Computed values

a single Mo adatom on the Cu_0.75Co_0.25 top layer of Cu(111) was studied in transition-state theory on PBEsol (remark: not checked against measurements; functionals disagree on its spin; the added element's arrangement is assumed), where its rate per path of hopping in the easiest direction (25 °C) equals 1.6e-09 s⁻¹, its rate per path of hopping in the easiest direction (100 °C) equals 3.1e-05 s⁻¹, its rate per path of hopping in the easiest direction (250 °C) equals 2.4 s⁻¹ and its rate per path of hopping in the easiest direction (400 °C) equals 1200 s⁻¹.
A Cl atom (in Cl5Si2; bonded to Si; one of 5 alike) of the adsorbed product of the step O-H* + Si2Cl6 → O-Si(SiCl3)Cl2* + HCl (SiCl3 = trichlorosilyl) on Si₀.₅Ge₀.₅(100) with all dimers as OH–Si–Ge–H, alternating in orientation along the row (adsorbed at a surface density of 0.82 × 10¹⁴ per cm²) was studied in HSE06 ΔSCF on r2SCAN+rVV10 geometries (remark: not checked against measurements; one random arrangement of the alloy; the product may have lower forms), where its core-level Cl 2p3/2 binding-energy shift (relative to Cl bonded to Si in gaseous Si2Cl6) equals -1.57 eV.